r2SCAN+rVV10 run on C5H13NO (space group P212121) finished: mean electron effective mass = 2.90 electron masses
r2SCAN run on intermetallic Y6MgNi2 (space group Immm) finished: reflectance (450 nm) = 51 %, reflectance (550 nm) = 53 %, reflectance (633 nm) = 56 %, reflectance (650 nm) = 57 %
r2SCAN+rVV10 run on Cs3Rb2KH6 (cesium rubidium potassium hydride) (space group C2/m) finished: electrons per atom (filled shells, H 1s) = 1.6, band centre from the valence band top (filled shells, H 1s) = -0.63 eV
r2SCAN+rVV10 run on Ca6SiBi2 (space group P-62m) finished: mean Bader basin volume (Ca) = 17.5 Å³, mean Bader basin volume (Si) = 54.4 Å³, mean Bader basin volume (Bi) = 58.6 Å³
r2SCAN run on FeUSe3 (iron uranium selenide) (space group Cmcm) finished: net magnetic moment = 0.00 μB per atom
r2SCAN run on AgPd2Rh3Se8 (silver palladium rhodium selenide) (space group R3m) finished: interband ε2 (0.5 eV) = 43, interband ε2 (0.75 eV) = 16, interband ε2 (1 eV) = 13, interband ε2 (1.25 eV) = 18, interband ε2 (1.5 eV) = 16, interband ε2 (2 eV) = 15
r2SCAN+rVV10 run on K3Bi3US8 (potassium bismuth uranium sulfide) (space group R-3m) finished: electrons per atom (filled shells, U 5f) = 2.9, band centre from the valence band top (filled shells, U 5f) = -0.71 eV, electrons per atom (filled shells, S 3p) = 4.8, band centre from the valence band top (filled shells, S 3p) = -2.78 eV
r2SCAN+U run on vanadium dioxide (space group Pnma) finished: mean Bader charge (V) = 2.21 e, mean Bader charge (O) = -1.10 e
r2SCAN run on intermetallic RhPd14Zn (space group Amm2) finished: formation energy = -0.06 eV per atom
r2SCAN run on intermetallic V3CrFe2 (space group P4/mmm) finished: plasma frequency = 4.47 eV, rms Fermi velocity = 3.97 ×10⁵ m/s, resistivity times mean free path = 10.3 ×10⁻¹⁶ Ω m², lowest plasma frequency = 4.34 eV, highest plasma frequency = 4.73 eV, resistivity times mean free path along best axis = 9.05 ×10⁻¹⁶ Ω m²
r2SCAN run on HfZrS (space group C2/m) finished: absorption of a small sphere in water (400 to 700 nm) = 14 μm²/μm³, absorption of a small sphere in water (700 to 1350 nm) = 5.3 μm²/μm³
r2SCAN+U run on Mg30SnVO32 (magnesium tin vanadium oxide) (space group P4/mmm) finished: other spins edge below the valence band top = 0.10 eV, other spins edge above the conduction band bottom = 0.05 eV